First-principles data

dimerized Si(100)-(2×1) with one terminal Si-Cl bond per dimer atom, etch step (*Si)2(*SiCl)CCl + Cl2(g) → (*Si)2CCl2 + *SiCl2 (Cl2 breaking the C-Si dimer bond; C in place of the reacting Si atom), 1.18 nm² cell; rev-vdW-DF2//r2SCAN+rVV10 (remark: not checked against measurements); reactant adsorption energy (negative if bound): -0.18 eV; reaction energy from separated reactants to product: -1.22 eV
bare monoclinic ZrO2(-111), N atom (bonded to N and O) of intact adsorbed N2O, coverage 0.75 per nm²; r2SCAN on r2SCAN+rVV10 geometries (remark: less sure, as electrons probably drifted into a level that the hole pulls down); atoms-in-molecules (AIM) charge on N with the core vacancy present and its charge counted: -0.37 e; gain in QTAIM electron population of the adsorbate due to the core hole (exaggerates the charge transfer): 0.45
a Ga vacancy near the interface of pseudomorphic In0.5Ga0.5As on InP(001), 5.2 Å into the In0.5Ga0.5As from interface 1, at a site bonded to 4 As; TASK (remark: one site in one model; shallow levels aren't counted; the defect moves or rebonds away from this site); most stable defect charge state with the Fermi energy at the valence-band maximum of In0.5Ga0.5As: 1 e; stable charge state at the CBM of In0.5Ga0.5As: -3 e
molybdenum substituted for nickel at the (011) twin boundary in MnP-structured NiSi, substituting for Ni 2.7 Å from the boundary plane, one solute atom per 0.66 nm²; DFT (r2SCAN) (remark: not checked against measurements); E_seg vs. substitutional solute in bulk NiSi (E_seg < 0: segregation favored): -0.17 eV
pristine RuAl(110), ordered monolayer of the thiol C6HF5S (R-SH → RS* + ½ H2, R = pentafluorophenyl), 2.66 molecules per nm², 1 per cell; r2SCAN+rVV10 on rev-vdW-DF2 geometries (remark: not checked against measurements; r2SCAN+rVV10's magnetism here may be an artefact); Φ_bare: 4.81 eV
an N dangling bond (backed by three Ga) near the interface of Al2SiO5 on GaN(0001), 1.1 Å into the GaN from interface 2, the N face, (000-1), of GaN against Al2SiO5, total charge 0, reaction: N-H + H′2 → N-H′ + HH′; r2SCAN + harmonic transition-state theory (remark: one path at one site in one model; only H's modes are counted; no tunnelling; not checked against measurements); kH/kD for the forward reaction at 125 °C: 3.4; kH/kD for the forward reaction at 400 °C: 2.5; deuterium kinetic isotope effect (kH/kD) for the backward reaction at 125 °C: 3.4; deuterium kinetic isotope effect (kH/kD) for the backward reaction at 400 °C: 2.5
amorphous InGaZnO4 slab, bare before 12.0 HCl per nm² were added, recoil ejection of Ga(OH2) from the surface, kick along the outward normal to the group Ga(OH2) as a whole, which has 4 Ga-O bonds to the surface and whose Ga lies 6.90 Å below the highest atom, 1.16 nm² cell at 0 K; r2SCAN molecular dynamics (remark: not checked against measurements; may be off, as the trajectory didn't conserve energy well; a learned potential made the glass); estimated outward kinetic energy of the ejected GaCl(OH)2 after a recoil of 20.41 eV: 6.98 eV
hexagonal vanadium aluminum carbide (V2AlC) in P6_3/mmc, #194, La diffusing by the vacancy mechanism, on Al's site, paired with a vacancy of Al; RPBE on r2SCAN geometries (remark: not checked against measurements; may not be converged with the cell's size); impurity–vacancy binding energy (positive if attractive): 1.23 eV
alpha-alumina in R-3c, #167, C_Al-V_O complex, net spin 0 μB at charge +3 and 1 μB at charge +2, in a metastable form at charge +3; HISS (remark: one charge is never the lowest (negative U); from an extrapolated curve; such barriers missed their lab check, and real ones can be far lower); classical barrier for electron capture at charge state +3 (configuration-coordinate diagram): 1.21 eV
tetragonal ordered Mg0.5Zn0.5Se in P-4m2, #115, P_Mg center, an ordered alloy; r2SCAN+rVV10 with HSE06 band edges (remark: such peaks were too low in GaN); peak emission energy Eem for hole capture at charge 0 (if radiative): 0.88 eV
amorphous Ga-Zn oxide (Ga:Zn = 1:1), O atom (bonded to 1 Ga and 2 Zn; 3.15 Å from the defect) at an O vacancy holding two H (charge 0; as two H on metals; the missing O was bonded to 1 Ga and 2 Zn; nearest metals Ga at 1.8 Å, Zn at 2.0 Å, Zn at 2.1 Å, Zn at 2.8 Å and Zn at 3.7 Å); DFT (r2SCAN) (remark: such values missed their lab check; a learned potential made the glass); NQCC C_Q for ¹⁷O: 5.27 MHz; η (EFG): 0.81
Se-site-doped 2H-WSe2 (P63/mmc) with an atomic ratio O/(Se + O) of 2.08% (6.7×10²⁰ cm⁻³), bulk layered crystal, periodic array of neutral dopants, at the undoped r2SCAN+rVV10 lattice, no spin-orbit coupling; r2SCAN on r2SCAN+rVV10 geometries (remark: not checked against measurements); Ec(0.25 of K→H) − E_CBM in the undoped host: 0.255 eV; change on doping in the energy of the conduction valley at 0.25 of the way from K to H relative to the band edge: -0.076 eV; energy of the K valence-band valley below the valence-band maximum in the undoped host: 0.224 eV; doping-induced change in the energy separation between the valence band maximum and the valence valley at K: 0.066 eV
indium gallium oxide (amorphous, 2 In per 1 Ga), O atom (bonded to 2 In and 1 Ga at 1.81 to 2.12 Å), defect-free, quenched sample 7; LAK on r2SCAN geometries (remark: such values missed their lab check; a learned potential made the glass); NQCC C_Q for ¹⁷O: 4.91 MHz
an adlayer of CH3 on Al-terminated D023-ZrAl3(110), 1.47 nm² cell; optB88-vdW//rev-vdW-DF2 (remark: not checked against measurements; the surface itself rearranges; at best metastable in rev-vdW-DF2; may be far too high, as forms that rebuild the surface were set aside); ΔE_ads per adsorbate (mean, 12.2 nm^-2, negative = exothermic): -1.55 eV
gas-phase reaction Ru(C2H5)Cp(CO)2 + SiH3OH → Ru(OSiH3)Cp(CO)2 + C2H6, second reactant: a molecular model of a lone silanol, in its smallest model; surface modeled: silica; ωB97M-V//ωB97X-D3(BJ) (remark: not checked against measurements); H(TS) − ΣH(isolated starting reactants) at 298 K for step 2 of 2 on the singlet path: 73.8 kJ/mol
zinc-blende Si0.5Ge0.5 in F-43m, #216, Au_Si center, an ordered alloy, charge 0, spin 1/2, about Cs symmetry, nucleus: Si with 4 Ge at 2.40 to 2.42 Å, 4.5 Å from the atom with the most spin, mean of 2 alike; PBEsol on HSE06 geometries (remark: not the lowest state that a search found; the ground state is unsure; sensitive to the k-mesh); spin density integrated over the atom's Voronoi cell: 0.014 electrons